Calculations on O_S in free-standing monolayer 2H-MoS₂ under 2% biaxial compressive strain with rev-vdW-DF2 (remark: a lower bound, as the guest's own compounds aren't counted; not checked against measurements) yield a defect formation energy in the neutral charge state, Mo-rich limit, O₂ gas as the O reservoir of -2.93 eV and a defect formation energy in the neutral charge state, S-rich limit, O₂ gas as the O reservoir of -1.61 eV.
With HSE06, we obtain for vanadium on W's site in free-standing monolayer 2H-WS2 (remark: a hybrid suits the metal reservoir poorly; a lower bound, as the guest's own compounds aren't counted; not checked against measurements) an E^f(q = 0) at the W-rich limit, V chemical potential set by bulk bcc V of 0.04 eV and an E^f(q = 0) at the S-rich limit, V chemical potential set by bulk bcc V of -2.71 eV.
Calculations on a vacancy of W beside O on Se's site in free-standing monolayer 2H-WSe2 with HSE06 (remark: not checked against measurements) yield a formation energy when neutral (from O2 gas, bcc W and solid Se) of 4.22 eV.
With rev-vdW-DF2, we obtain for a vacancy of Mo beside an adatom of H in free-standing monolayer 2H-MoSe2 (remark: not checked against measurements) a formation energy when neutral (from H2 gas and bcc Mo) of 5.58 eV.
With r²SCAN+rVV10, we obtain for Ir_Mo point defect in suspended monolayer 2H-MoTe₂ (remark: a lower bound, as the guest's own compounds aren't counted; not checked against measurements) a ΔEf, neutral charge state, Mo-rich, Ir supplied by fcc Ir of 1.69 eV and a ΔEf, neutral charge state, Te-rich, Ir supplied by fcc Ir of 1.03 eV.
Calculations on O on B's site beside Cl on N's site in free-standing monolayer h-BN with r²SCAN+rVV10 (remark: the same atoms are lower as another defect; depends on the cell's size; not checked against measurements) yield a formation energy when neutral (from O2 gas, Cl2 gas, α-B and N2 gas) of 7.08 eV.